At the HSE06 level, a neutral Al vacancy (next to 6 Al and 6 Cr) in TiCrAlC (space group P-6m2) (32-atom cell) shows a near-Fermi-level density of states (DOS, window half-width ≈ 0.4 eV) of 0.241 states/eV per atom, an electron spin polarization in an energy window around E<sub>F</sub> of -4.78 %, a total magnetization of the cell of 16.23 μ_B and a max. atomic spin moment m<sub>s</sub> of 2.315 μ_B.

At the TM level, a Co dopant on an In site (Co<sub>In</sub>) in Pd<sub>3</sub>In (space group Pm-3m) (1 out of 8) (remark: doubtful: a missing or small moment may come from starting with too little spin, or none) shows a near-Fermi-level density of states (DOS, window half-width ≈ 0.4 eV) of 0.921 states/eV per atom.

According to HSE03, neutral O in an interstitial position (O<sub>i</sub>) in BaIr<sub>2</sub> (space group P4<sub>3</sub>32) (24-atom simulation cell) has a near-Fermi-level density of states (DOS, window half-width ≈ 0.4 eV) of 0.509 states/eV per atom.

According to PBEsol, Si substituting for C (next to 2 Ge and 2 Sn) in SnGe5C2 (space group Cm) (1 in 8) (remark: doubtful: it relaxed to a cell whose proportions differ from the given one's by over 8%) has a near-Fermi-level density of states (DOS, window half-width ≈ 0.4 eV) of 0.079 states/eV per atom.